DFT results

a-InGaZnO4 (low density, 4.75 g/cc), O atom (bonded to 4 Zn; 3.56 Å from the defect) at interstitial H (charge -1; as a hydroxyl; nearest metals Zn at 2.6 Å, Zn at 2.6 Å, In at 2.7 Å, Ga at 2.8 Å and Ga at 3.1 Å)
functional: HSE06 on r²SCAN geometries
remark: such values missed their lab check; a learned potential made the glass; metals trap two of the electrons, and in HSE06 such forms are almost never as stable as charge +1
C_Q (e²qQ/h) of ¹⁷O: -1.84 MHz

amorphous In-Ga-Zn-O (In:Ga:Zn = 2:1:1), O atom (bonded to 2 Ga and 2 Zn; 2.73 Å from the defect) at an O vacancy (charge +2; the missing O was bonded to 2 Ga and 1 Zn; nearest metals Zn at 2.0 Å, Ga at 2.2 Å, Ga at 2.3 Å, Ga at 2.5 Å and Ga at 3.3 Å)
functional: HSE06 on r²SCAN geometries
remark: such values missed their lab check; a learned potential made the glass
C_Q (e²qQ/h) of ¹⁷O: 3.14 MHz

amorphous In-Ga oxide (In:Ga = 3:1), O atom (bonded to 3 In at 2.07 to 2.13 Å), defect-free, quenched sample 4
functional: r²SCAN
remark: such values missed their lab check; a learned potential made the glass
C_Q (e²qQ/h) of ¹⁷O: 5.91 MHz
quadrupole asymmetry parameter η: 0.17

amorphous In-Ga-Zn-O (In:Ga:Zn = 3:1:1), O atom (bonded to 2 In, 1 Ga and 1 Zn; 3.39 Å from the defect) at interstitial H (charge -1; as H on metal; nearest metals Ga at 1.6 Å, Ga at 2.1 Å, Ga at 3.1 Å, In at 3.2 Å and In at 3.2 Å)
functional: LAK on r²SCAN geometries
remark: such values missed their lab check; a learned potential made the glass; usually not the lowest form at this charge
C_Q (e²qQ/h) of ¹⁷O: 1.85 MHz

amorphous In-Ga-Zn-O (In:Ga:Zn = 1:3:2), O atom (bonded to 2 Ga and 1 Zn; 3.97 Å from the defect) at interstitial H (charge +1; as a hydroxyl; nearest metals Ga at 2.3 Å, Zn at 2.4 Å, Zn at 2.7 Å, Zn at 2.7 Å and Ga at 3.2 Å)
functional: LAK on r²SCAN geometries
remark: such values missed their lab check; a learned potential made the glass
C_Q (e²qQ/h) of ¹⁷O: 4.22 MHz

amorphous In-Zn oxide (In:Zn = 1:1), O atom (bonded to 2 In and 2 Zn; to 3 In and 1 Zn without the defect; 2.39 Å from the defect) at an O vacancy (charge 0; the missing O was bonded to 1 In and 3 Zn; nearest metals Zn at 1.5 Å, Zn at 1.7 Å, Zn at 1.7 Å, Zn at 2.7 Å and In at 3.0 Å)
functional: HSE06 on r²SCAN geometries
remark: such values missed their lab check; a learned potential made the glass; it may ionize in a larger cell; includes a lasting rearrangement of the glass
C_Q (e²qQ/h) of ¹⁷O: -2.45 MHz

amorphous In-Ga-Zn oxide (In:Ga:Zn = 2:2:1), O atom (bonded to 1 Ga and 2 Zn at 1.82 to 1.94 Å), defect-free, quenched sample 8
functional: r²SCAN
remark: such values missed their lab check; a learned potential made the glass
C_Q (e²qQ/h) of ¹⁷O: 4.65 MHz
quadrupole asymmetry parameter η: 0.30

amorphous In-Ga-Zn-O (In:Ga:Zn = 1:1:4), O atom (bonded to 1 In, 1 Ga and 1 Zn; 3.08 Å from the defect) at interstitial H (charge -1; as H on metal; nearest metals In at 1.8 Å, Ga at 2.4 Å, Zn at 2.6 Å, Zn at 2.7 Å and Ga at 3.3 Å)
functional: LAK on r²SCAN geometries
remark: such values missed their lab check; a learned potential made the glass; usually not the lowest form at this charge; the sign means little, as η is near 1
C_Q (e²qQ/h) of ¹⁷O: -3.51 MHz

In-Ga-O in the amorphous phase (In:Ga at. ratio 1:1), O atom (neighbours In at 2.19 Å (which has 4 O), In at 2.20 Å (5 O), In at 2.21 Å (6 O), In at 2.24 Å (5 O); 2.76 Å from the defect) at an O vacancy (charge 0; the missing O was bonded to 2 In and 1 Ga; nearest metals Ga at 1.7 Å, In at 1.9 Å, In at 2.0 Å, Ga at 3.7 Å and In at 3.7 Å)
functional: LAK on r²SCAN geometries
remark: such values missed their lab check; a learned potential made the glass; the structure isn't a minimum in HSE06
C_Q (e²qQ/h) of ¹⁷O: 1.60 MHz
quadrupole asymmetry parameter η: 0.33

amorphous In-Ga-Zn-O (In:Ga:Zn = 2:1:2), O atom (bonded to 2 In, 1 Ga and 1 Zn at 1.86 to 2.49 Å), sample 3, generated by quenching, no defect introduced
functional: r²SCAN
remark: such values missed their lab check; a learned potential made the glass
C_Q (e²qQ/h) of ¹⁷O: 3.05 MHz
quadrupole asymmetry parameter η: 0.48

amorphous In-Ga-Zn-O (In:Ga:Zn = 4:1:1), O atom (bonded to 1 In, 1 Ga and 1 Zn; 2.84 Å from the defect) at an O vacancy (charge +2; the missing O was bonded to 1 In, 1 Ga and 2 Zn; nearest metals In at 2.3 Å, Zn at 2.4 Å, Zn at 2.5 Å, Ga at 3.1 Å and Zn at 3.2 Å)
functional: r²SCAN
remark: such values missed their lab check; a learned potential made the glass; includes a lasting rearrangement of the glass
C_Q (e²qQ/h) of ¹⁷O: 4.11 MHz
quadrupole asymmetry parameter η: 0.64

amorphous In-Ga-Zn oxide (In:Ga:Zn = 3:1:2), O atom (bonded to 2 In and 2 Zn; 3.02 Å from the defect) at an O vacancy (charge 0; the missing O was bonded to 3 In and 1 Zn; nearest metals Zn at 1.5 Å, In at 2.0 Å, In at 2.4 Å, In at 2.7 Å and In at 3.4 Å)
functional: LAK on r²SCAN geometries
remark: such values missed their lab check; a learned potential made the glass; includes a lasting rearrangement of the glass
C_Q (e²qQ/h) of ¹⁷O: 4.50 MHz